Computed values

gaseous GaCl2(dmae), name: dichloro(2-dimethylaminoethoxo)gallium; ωB97X-D3(BJ); Hirshfeld charge on the Ga atom 0.46 e; Hirshfeld charge on each Cl atom -0.25 e; Hirshfeld charge on the 2-dimethylaminoethoxo ligand 0.04 e
bare Mo(110), reaction [C5H7O2]* + Mo(C6H6)2 → [C5H7O2]Mo(C6H6)* + C6H6 at a full inhibitor layer of acetylacetone (enol) (bound by Hacac → C5H7O2* + ½ H2; 3.3 per nm²), 1.54 nm² cell, gas at 10 Pa; transition-state theory on optB88-vdW//r2SCAN+rVV10 (remark: not checked against measurements; a structure isn't fully relaxed; from a constrained structure, not a true saddle; the true top may be higher; with estimated vibrations); log10 of the reaction probability per collision (250 °C) -17.6
gaseous GeMe3F, name: fluorotrimethylgermane; CCSD(T)//ωB97X-D3(BJ) (remark: not checked against measurements); vertical ionization energy 10.76 eV; adiabatic ionization energy 9.73 eV
the gas-phase ligand exchange AlH(CH3)2 + SiH2I2 → Al(CH3)2I + SiH3I; ωB97M-V//ωB97X-D3(BJ) (remark: not checked against measurements); reaction enthalpy at 298 K -84.1 kJ/mol; Gibbs energy of reaction at 100 °C and 1 bar -82.9 kJ/mol; Gibbs energy of reaction at 200 °C and 1 bar -82.6 kJ/mol; Gibbs energy of reaction at 300 °C and 1 bar -82.2 kJ/mol; Gibbs energy of reaction at 400 °C and 1 bar -81.9 kJ/mol
Au in Fm-3m, free-standing 1.33 nm diameter [110] nanowire, 23 atoms per repeat; RPBE on rescaled r2SCAN geometries (remark: this method missed its lab check on elements' work functions); work function 4.98 eV
Ru(cyclo[CH2CHCHCHCHCH])(cymene) adsorbed on Ru(0001), cymene: p-cymene; RPBE//rev-vdW-DF2 (remark: the same calculation in rev-vdW-DF2 missed its lab check); formation energy (against Ru(s), CH4(g) and H2(g)) 18.64 eV
dissociation of gaseous InCl2(OH) into InCl2 and OH; r2SCAN-D4//ωB97X-D3(BJ) (remark: not checked against measurements); bond dissociation energy at 0 K 3.33 eV
Hf(NEtMe)4 adsorbed on β-Si3N4(0001) with 6.0 F and 6.0 NH per nm², coverage 0.67 per nm², intact; r2SCAN+rVV10; shortest nonbonded distance from adsorbate H to surface H 1.98 Å
clean monoclinic HfO2(-111) surface, surface Hf atom (bonded to 6 O, and to Cl of the adsorbate; 1.3 Å below the adsorbate-free surface's top heavy atom) beside the adsorbed product of the step MoO2Cl2 → MoO2Cl* + Cl*, coverage 0.76 per nm²; r2SCAN on r2SCAN+rVV10 geometries (remark: the product may have lower forms); Bader charge of Hf (ground state) 2.62 e; Bader charge of Hf (with the core hole, counting its charge) 2.74 e
monoclinic ZrO2 in P21/c, interstitial F next to interstitial H, in its lowest form at each charge; HSE06 hybrid DFT (remark: the supercell may bias an open shell's anisotropy; not checked against measurements); transition level above the valence band top at a hydrostatic volume change of -1.5% (+1/0) 1.028 eV; transition level above the valence band top at a hydrostatic volume change of +1.5% (+1/0) 0.944 eV; transition level above the valence band top at -2% biaxial strain in the (001) plane (+1/0) 0.899 eV; transition level above the valence band top at +2% biaxial strain in the (001) plane (+1/0) 1.067 eV; transition level above the valence band top at -1% strain under uniaxial stress along [100] (+1/0) 0.987 eV; transition level above the valence band top at +1% strain under uniaxial stress along [100] (+1/0) 0.955 eV
gas-phase reaction Co(dmae)2 → Co(dmae) + dmae, dmae: 2-dimethylaminoethoxo; ωB97M-V//PBE0-D3(BJ) (remark: not checked against measurements); bond dissociation enthalpy at 298 K 473.0 kJ/mol; Gibbs energy of reaction at 298 K and 1 bar 400 kJ/mol; Gibbs energy of reaction at 500 K and 1 bar 350 kJ/mol; Gibbs energy of reaction at 700 K and 1 bar 300 kJ/mol
amorphous InGaZnO4 quenched at 3 K/ps, O atom (bonded to 1 In, 1 Ga and 1 Zn; 2.63 Å from the defect) at an O vacancy holding one H (charge +1; as H on metal; the missing O was bonded to 1 In, 1 Ga and 2 Zn; nearest metals Ga at 1.9 Å, Zn at 2.1 Å, Zn at 2.5 Å, In at 2.6 Å and Ga at 3.5 Å); r2SCAN meta-GGA (remark: not checked against measurements; a learned potential made the glass; without the cell's charged background, about 0.2 eV higher per unit of positive charge; with the core hole its sign may differ); initial-state O 1s binding-energy shift (relative to its element's mean in the defect-free film) 0.10 eV; initial-state O 1s binding-energy shift (relative to the same atom without the defect) 0.33 eV
thallium metal (Tl) in P63/mmc, r2SCAN structure; LAK + Boltzmann transport with a constant relaxation time (remark: the same calculation in r2SCAN missed its lab check on Hall coefficients for a constant mean free path); ordinary weak-field Hall coefficient at 295 K (negative if electron-like) (field along a) -1.21 ×10⁻¹⁰ m³/C; ordinary weak-field Hall coefficient at 295 K (negative if electron-like) (field along c) -0.744 ×10⁻¹⁰ m³/C; ordinary weak-field Hall coefficient at 295 K (negative if electron-like) (averaged over directions) -1.05 ×10⁻¹⁰ m³/C
Σ5 (210)[001] symmetric tilt grain boundary in fcc Al, pulled along its normal at 0 K with the lateral lattice held, 32-site bicrystal 4.0 Å across at its narrowest with boundaries 15 Å apart, 450 eV cutoff, strain counted from the clean bicrystal's length, tension positive; r2SCAN meta-GGA (remark: not fully relaxed); normal stress (at 18% strain) 6.5 GPa
surface reaction C2H4_ads → CH2CH_ads + H_ads on Rh(111) with 4.0 × 10¹⁴ cm⁻² of preadsorbed CH, 1.01 nm² cell; rev-vdW-DF2 (remark: this method missed its lab check on clean surfaces' barriers; any barrier to entering the layer is left out); energy of the transition state relative to the gas-phase reactant -0.73 eV
non-crystalline In-Zn oxide of metal composition In:Zn = 1:2, O atom (bonded to 2 In and 2 Zn; 3.27 Å from the defect) at an O vacancy (charge 0; the missing O was bonded to 2 In and 2 Zn; nearest metals In at 2.0 Å, Zn at 2.0 Å, Zn at 2.1 Å, In at 2.4 Å and Zn at 3.4 Å); LAK on r2SCAN geometries (remark: such values missed their lab check; a learned potential made the glass; it may ionize in a larger cell; the sign means little, as η is near 1); quadrupole coupling C_Q of ¹⁷O 1.07 MHz
Cl transfer from adsorbed SiCl2I to the Si/Ti-terminated C54-TiSi2(131) surface (unit cell with a < b < c) to give SiClI* and Cl*; harmonic transition-state theory on RPBE//rev-vdW-DF2 (remark: the saddle is mainly another motion than the bond's breaking; further bonds break past the saddle); log10 of the forward rate constant in s⁻¹ (200 °C) 7.7; log10 of the forward rate constant in s⁻¹ (300 °C) 8.5; log10 of the forward rate constant in s⁻¹ (400 °C) 9.1; log10 of the backward rate constant in s⁻¹ (300 °C, per site at unit coverages) -1.6
layered hexagonal (held flat) ZnO with Ca on 4.17% of the cation sites, stress-free, one quasi-random Zn46Ca2O48 cell; r2SCAN+rVV10; effective coordination number of Zn 4.4; mean bond length of Zn 2.027 Å; effective coordination number of Ca 4.9; mean bond length of Ca 2.217 Å; effective coordination number of O 4.4; mean bond length of O 2.032 Å
SiF2(CH3)2 on W(110); r2SCAN+rVV10//rev-vdW-DF2 (remark: the same calculation in rev-vdW-DF2 missed its lab check on binding energies); harmonic free energy of adsorption at 10 Pa (200 °C) 0.60 eV; harmonic free energy of adsorption at 10 Pa (300 °C) 0.84 eV; harmonic free energy of adsorption at 10 Pa (400 °C) 1.07 eV
an interstitial O2 molecule in amorphous In-Zn oxide (In:Zn = 1:3), at a site beside a void where it rests at charge 0 as a triplet O2 molecule, with O bonded to Zn at 2.23 Å, and O bonded to In at 2.48 Å; HSE06 hybrid DFT (remark: a learned potential made the glass; not checked against measurements, and a related check on crystals missed; one site in one model); transition level below conduction band (0/-2) 0.68 eV; transition level below conduction band (0/-1) 1.20 eV; transition level below conduction band (-1/-2) 0.16 eV
ditantalum carbide (Ta2C) in P-3m1, Ag-on-C substitution (Ag_C); r2SCAN meta-GGA (remark: not checked against measurements); solution energy (against bulk Ag and diamond) 9.24 eV
lone Rh atom on a substrate-free pristine GaSe single layer; rev-vdW-DF2 on r2SCAN+rVV10 geometries (remark: the same calculation in r2SCAN+rVV10 missed its lab check); binding energy (at its deepest site, against the free atom, positive if bound) 5.21 eV; energy relative to the free atom (at the transition state for passing through) -2.97 eV
amorphous In-Ga-Zn-O (In:Ga:Zn = 2:3:1), Ga atom (neighbours O at 1.85, 1.88 and 1.91 Å; nearest metal Ga at 3.00 Å; 2.28 Å from the defect) with the most spin in its sphere at an O vacancy holding one H (charge 0; as H on metal; the missing O was bonded to 1 In, 1 Ga and 1 Zn; nearest metals In at 1.9 Å, Zn at 2.1 Å, Ga at 2.3 Å, In at 3.3 Å and In at 3.4 Å); LAK on r2SCAN geometries (remark: a learned potential made the glass; it may ionize in a larger cell; this form is never the stable one in HSE06); net s spin on the atom (in its PAW sphere) 0.181 electrons; net p spin on the atom (in its PAW sphere) 0.136 electrons; net d spin on the atom (in its PAW sphere) -0.004 electrons
BaCd11 in I41/amd, r2SCAN structure; DFT (PBEsol); ballistic conductance per area (across the (001) plane) 0.221 ×10¹⁵ S/m²; ballistic conductance per area (across the (100) plane) 0.264 ×10¹⁵ S/m²; ballistic conductance per area (across the (110) plane) 0.258 ×10¹⁵ S/m²; ballistic conductance per area (across the (101) plane) 0.243 ×10¹⁵ S/m²; ballistic conductance per area (across the (111) plane) 0.253 ×10¹⁵ S/m²